[rev-vdW-DF2//r2SCAN+rVV10] HfCl₄ adsorbed on a β-Si₃N₄(0001) surface terminated with 6.0 OH nm⁻² and 6.0 NH nm⁻², molecular adsorption, coverage 0.67 nm⁻² (remark: not checked against measurements; the surface is metastable, as it has a lower form; a bond of the surface opens): E_ads (negative for stable adsorption) = -1.21 eV
[ωB97M-V/C-PCM//B3LYP-D4] the aqueous cleavage of the Si-N bond of Si(NHSiH3)2(NH2)-NH2 (a cluster model of silicon nitride) by water (helped by H3PO4), 3 further explicit waters, etchant at 1 mol/L, associative path (remark: this method missed its lab check): Gibbs free energy of the reactant complex relative to the separated reactants at 25 °C = 9.8 kJ/mol, ΔG of TS1 for Si-O bond formation at 25 °C with respect to the separate reactants = 18.5 kJ/mol, Gibbs energy change from the separated reactants to the first intermediate (adduct) at 25 °C = -19.6 kJ/mol, free energy of the second transition state (2 hydrogen transfers) with respect to the isolated reactants at 25 °C = 6.2 kJ/mol, ΔG(IM2) relative to isolated reactants (adduct, T = 25 °C) = -42.3 kJ/mol, G_rel of the 3rd TS (Si-O bond-forming step, T = 25 °C, zero at separated reactants) = -6.0 kJ/mol
[PBEsol on rescaled r2SCAN geometries] Rh (elemental rhodium) (Fm-3m, No. 225), Al_Rh-C_i pair, 2.17 Å pair in a 108-site cell, 4 host atoms common to both first shells, C–Rh coordination number 5 (remark: not checked against measurements): binding energy E_b (positive values indicate an attractive interaction) = -0.327 eV
[ωB97X-D3(BJ)] transition state (TS) of TiCl₄(g) + cyclo[CH₂SiH₂CH₂SiH₂](g) → Ti(CH₂SiH₂CH₂SiH₂Cl)Cl₃(g), singlet path; second reactant: a molecular model of a carbosilane ring of two Si; surface modeled: a low-k organosilicate (remark: another of the model's groups binds in the highest saddle, which may lie too low): d(Si–Cl) of the forming bond = 2.41 Å, BO_Mayer(Si–Cl) of the forming bond = 0.54